formula; symmetry; case; method; remark; result
α-quartz O₂Si; #154; C–Mg complex (C_O–Mg_Si), charge 0, spin 1, about C1 symmetry, nucleus: O with 2 Si at 1.62 Å, 2.97 Å from the atom with the most spin; PBEsol on HSE06 geometries; the ground state is unsure; "¹⁷O isotropic hyperfine coupling constant -9.19 MHz; b(¹⁷O) in A∥ = a + 2b -1.09 MHz; oxygen-17 quadrupole coupling constant (QCC) -5.66 MHz; Voronoi atomic spin population ρ 0.018 electrons"
m-HfO₂; -; Mo interstitial (Moᵢ), charge +2, spin 1, about Ci symmetry, nucleus: O with 1 Mo at 2.08 Å and 3 Hf at 2.10 to 2.22 Å, 2.08 Å from the atom with the most spin, mean of 2 alike; DD-PBE0 on HSE06 geometries; the ground state is unsure; "¹⁷O isotropic hyperfine coupling constant -0.96 MHz; b(¹⁷O) in A∥ = a + 2b -3.50 MHz; oxygen-17 quadrupole coupling constant (QCC) -1.76 MHz; Voronoi atomic spin population ρ 0.063 electrons"
sapphire (Al₂O₃); -; substitutional Ga on the Al site (Ga_Al), charge -1, spin 1/2, about C3 symmetry, nucleus: O with 3 Al at 1.81 to 1.92 Å, 2.26 Å from the atom with the most spin, mean of 3 alike; DFT-HSE06; this charge is never the stable one; "¹⁷O isotropic hyperfine coupling constant -53.0 MHz; b(¹⁷O) in A∥ = a + 2b -5.44 MHz; oxygen-17 quadrupole coupling constant (QCC) 2.41 MHz; quadrupolar asymmetry parameter ηQ 0.72; Voronoi atomic spin population ρ 0.039 electrons; s-projected spin magnetization within the atom's PAW sphere 0.006 electrons"